According to PET-OMat-S (machine-learned potential), PbZn2HgSe2Te2 (Cm) has a bulk modulus B0 of 24 GPa.

According to HSE06 hybrid DFT, In3AlSb2As2 (Pmm2) has a cell volume per atom of 30.1 Å^3/atom.

At the DFT (PBEsol) level, In5As4Sb (I-4) shows an elastic stiffness constant C44 of 33.10 GPa, a ν_VRH of 0.296, an empirically predicted hardness HV of 3.757 GPa, an aggregate compressional wave velocity VP of 3.906 km/s, a S-wave velocity of the polycrystalline material of 2.103 km/s and a Debye temperature (elastic) of 226.5 K.

At the DFT (PBEsol) level, LaInSe2 (P21/m) shows a bulk modulus B0 of 59 GPa.

At the RPA@PBEsol level, CoSi (C2/m) (remark: doubtful: it includes the strain energy of another functional's geometry) shows an E_f of -0.35 eV per atom. When CoSi (P213) is measured, the formation enthalpy is -100.3 kJ/mol.

At the EV93 level, Sc2Y3AlN6 (Cmmm) (remark: doubtful) shows a direction-averaged optical dielectric constant of 10.43 and a direction-averaged n(0) of 3.229.

At the r2SCAN meta-GGA level, ZnScSe2 (R-3m) shows an electronic density of states near the Fermi level (within about 0.2 eV) of 0.544 states/eV per atom, a Fermi-surface average of vF of 3.186 10⁵ m/s, a directionally averaged bare plasma frequency of 2.904 eV, a basal-plane Drude plasma energy ħω_p of 2.567 eV, a c-axis unscreened plasma energy of 3.482 eV and a direction-averaged ρλ of 21.78 10⁻¹⁶ Ω m².

According to r2SCAN meta-GGA, MgLuAlO4 (Imma) has an average electron effective mass of 0.40 m_e.

According to HSE06 hybrid DFT, SrCa5Se6 (C2/m) (remark: doubtful) has an average electron effective mass of 0.38 m_e.

At the DFT (PBEsol) level, CsZn4BiAs2 (P4/mmm) (uniaxial [001] strain of -2%) shows a lowest zone-centre optic mode frequency (negative when imaginary) of -47.06 cm-1.

At the MACE-MPA-0 (machine-learned potential) level, BaLaNb2O6 (P4/mmm) shows a bulk modulus B0 of 183 GPa.

At the PET-OMAD-S (machine-learned potential) level, Pt4In7Sn (P-43m) shows a cell volume per atom of 21.6 Å^3/atom.

At the DFT (PBEsol) level, LuSH (P-6m2) shows an E_f of -1.59 eV per atom.

According to BEEF-vdW, Pt5Zn (C2/m) has an electronic density of states near the Fermi level (within about 0.2 eV) of 0.963 states/eV per atom.

According to PET-OMat-S (machine-learned potential), V3AgCu (I4mm) (remark: without LO-TO splitting) has a highest phonon wavenumber at q = 0 (without LO–TO splitting) of 300 cm-1.

At the WC level, LaSc2NSe2 (P-3m1) shows a cell volume per atom of 18.5 Å^3/atom.

At the LDA (VWN) level, MgZrRu4 (F-43m) shows an electronic density of states near the Fermi level (within about 0.2 eV) of 1.182 states/eV per atom.

According to TPSS, KBiNb2O6 (P4mm) has an electronic density of states near the Fermi level (within about 0.2 eV) of 0.360 states/eV per atom.

At the r2SCAN meta-GGA level, YNi4Si (Cmmm) (remark: without LO-TO splitting) shows a highest phonon wavenumber at q = 0 (without LO–TO splitting) of 388 cm-1.

According to DFT (PBEsol), In4Al2AsPSb4 (C2) (at 3 GPa) (remark: without LO-TO splitting) has a highest phonon wavenumber at q = 0 (without LO–TO splitting) of 372 cm-1.

At the PET-OMat-S (machine-learned potential) level, Mg3Rh2CuIn3 (P-62m) shows a cell volume per atom of 18.0 Å^3/atom.

At the r2SCAN meta-GGA level, BaInZnGa2 (F222) shows a calculated energy gap of 0.00 eV.

According to SOGGA, SrHgSi (P63/mmc) (+2.4% uniaxial strain along [0001], other dimensions held) has a strain energy per atom of 2.608 meV per atom and a uniaxial stress (tension positive) of 1.248 GPa.

According to PET-MAD-S 1.6 (machine-learned potential), Ta3Ir5 (Amm2) has a cell volume per atom of 15.4 Å^3/atom.